Computed values

crystal, space group, system, method, remark, result
Sn2VSe6, -, "sheet, +1.5% biaxial strain in its plane", DFT (r2SCAN), -, density of states within about 0.2 eV of the Fermi level 0.383 states/eV per atom; spin polarisation near the Fermi level 71.64 %; largest spin moment on one atom 1.345 μB
Ba2FeTaO6, P4/mmm, spins ferromagnetic, DFT (PBEsol), -, magnetic moment 0.43 μB per atom
SnNaSb, No. 186, -, DFT (PBEsol), -, elastic constant C44 13.61 GPa; Poisson's ratio (Hill average) 0.278; longitudinal speed of sound in a polycrystal 2.940 km/s; transverse speed of sound in a polycrystal 1.631 km/s; elastic Debye temperature 172.2 K
Co7LiO8, No. 166, -, PW91, doubtful, density of states within about 0.4 eV of the Fermi level 1.199 states/eV per atom; spin polarisation near the Fermi level -9.03 %
AgAsO3, R3m, -, rSCAN, -, electron effective mass 0.33 electron masses
Ga2FeMnF10, No. 12, +1.5% biaxial strain parallel to (001), DFT (PBE), -, magnetic moment 0.64 μB per atom
Zr3Hf2Ti3Si8, No. 25, keeping the Ti3Hf2Nb3Si8 lattice, DFT (r2SCAN), -, density of states within about 0.4 eV of the Fermi level 0.476 states/eV per atom
Ag4OS, No. 215, -, DFT (PBEsol), without LO-TO splitting, highest zone-center phonon 514 cm⁻¹
Sn3Pb2BaO9, No. 123, -, r²SCAN+rVV10, -, electron effective mass 0.25 electron masses
Hg2AsI, No. 156, -, PBE+D3(BJ), -, density of states within about 0.2 eV of the Fermi level 0.314 states/eV per atom; mean Fermi velocity 6.434 10⁵ m/s
NbTaNa2O6, No. 83, -, DFT (r2SCAN), -, calculated smallest direct gap 2.597 eV
AlBCS, No. 156, -, rev-vdW-DF2, -, formation energy 0.07 eV per atom